MoWS2Se2 (Cm), ultrathin sheet, 3 monolayers | GGA-PBEsol | ionization potential 5.11 eV
SnGeSSe (R3m), (11-20) slab, 6.0 Å thick film | GGA-PBE (remark: doubtful: it includes the strain energy of another functional's geometry) | surface energy σ 0.40 J/m2
PdPt4 (C2/m), (100) slab, 4.0 Å thick film | PW91 | DOS within ~0.2 eV of EF 1.879 states/eV per atom
Sn2GeZnO4 (Pm), ultrathin sheet, layer count 1 | HSE06@PBE (remark: doubtful) | ionization potential 5.56 eV
TiZrS4 (P2_1/m) | GGA-PBEsol | minimum atomic pair distance r_min 2.394 angstrom
AuPt3 (C2/c), neutral vacant gold site, Pt-rich limit, 32-atom supercell | GGA-PBEsol | formation energy 1.05 eV
HfZrO4 (I-4m2), (100) surface, 4.0 Å film | GGA-PBE | ionization potential 7.55 eV
TiZr3C4 (Pm-3m), neutral titanium-on-zirconium antisite defect, 32-atom simulation cell | DFT-LDA | DOS within ~0.4 eV of EF 0.170 states/eV per atom
GeSi4C4Sn (P3m1), neutral vacant carbon site (site 3 of 4), 30-atom simulation cell | r2SCAN+rVV10 | DOS within ~0.4 eV of EF 0.105 states/eV per atom
Ti3ZrO8 (C222), nitrogen incorporated on the oxygen sublattice (site 2 of 3), 1 of 24 replaced | PBEsol0 | theoretical occupied-unoccupied gap 3.094 eV | cell spin magnetic moment 1 μ_B | largest on-site spin moment 0.621 μ_B
Cd2TeSe (P-4m2) | revPBE+D3(BJ) | elastic-constant Debye temperature TD 156.0 K
Co2CSe (Pmn2_1), (100) slab, 4.2 Å thick film | PW91 | DOS within ~0.2 eV of EF 1.036 states/eV per atom